Within r2SCAN+U+rVV10 shifted to the HSE06 gap, C14H26Mo2N3NaO17 (P1) is found to have a refractive index extrapolated to infinite wavelength of 1.75, a clamped-ion dielectric permittivity ε(∞) of 3.07, a n(589 nm) of 1.80, a birefringence Δn at long wavelengths of 0.105, a birefringence (λ = 589 nm) of 0.147 and a constringence of 21.

CdZnGeSe₄ (I4̄) was studied in r2SCAN+rVV10 shifted to the HSE06 gap, where its refractive index extrapolated to infinite wavelength equals 2.64, its clamped-ion dielectric permittivity ε(∞) equals 6.98, its n(589 nm) equals 2.97, its birefringence Δn at long wavelengths equals 0.015, its birefringence (λ = 589 nm) equals 0.021 and its E_onset (direct absorption, α = 1/μm) equals 1.92 eV.

Within r2SCAN shifted to the HSE06 gap+SOC, Li₂TlBi₃S₆ (C2/m) is found to have a refractive index extrapolated to infinite wavelength of 3.56, a clamped-ion dielectric permittivity ε(∞) of 12.7, a n(589 nm) of 3.96, a birefringence Δn at long wavelengths of 0.409, a birefringence (λ = 589 nm) of 0.561 and an E_onset (direct absorption, α = 1/μm) of 0.63 eV.

Within r2SCAN shifted to the HSE06 gap, Ra₃CaSn₂O₆ (P3̄m1) is found to have a refractive index extrapolated to infinite wavelength of 2.12, a clamped-ion dielectric permittivity ε(∞) of 4.50, a n(589 nm) of 2.26, a birefringence Δn at long wavelengths of 0.078, a birefringence (λ = 589 nm) of 0.182 and an E_onset (direct absorption, α = 1/μm) of 2.82 eV.

Within r2SCAN shifted to the HSE06 gap, Fr₃CmSb₂O₆ (P3̄m1) is found to have a refractive index extrapolated to infinite wavelength of 1.94, a clamped-ion dielectric permittivity ε(∞) of 3.75, a n(589 nm) of 2.00, a birefringence Δn at long wavelengths of 0.072, a birefringence (λ = 589 nm) of 0.085 and a constringence of 21.

K₄YAc₃O₈ (R3̄m) was studied in r2SCAN shifted to the HSE06 gap, where its refractive index extrapolated to infinite wavelength equals 1.83, its clamped-ion dielectric permittivity ε(∞) equals 3.34, its n(589 nm) equals 1.86, its birefringence Δn at long wavelengths equals 0.076, its birefringence (λ = 589 nm) equals 0.083 and its constringence equals 36.

C₂₀H₃₆Cl₂CuN₁₂O₈ (P1̄) was studied in r2SCAN+rVV10 shifted to the HSE06 gap, where its refractive index extrapolated to infinite wavelength equals 1.66, its clamped-ion dielectric permittivity ε(∞) equals 2.77, its n(589 nm) equals 1.69, its birefringence Δn at long wavelengths equals 0.217, its birefringence (λ = 589 nm) equals 0.239 and its constringence equals 38.

Ti₂ICl₃ (Pmn2₁) was studied in r2SCAN+U+rVV10 shifted to the HSE06 gap, where its refractive index extrapolated to infinite wavelength equals 1.94, its clamped-ion dielectric permittivity ε(∞) equals 3.78, its n(589 nm) equals 2.02, its birefringence Δn at long wavelengths equals 0.111, its birefringence (λ = 589 nm) equals 0.170 and its constringence equals 12.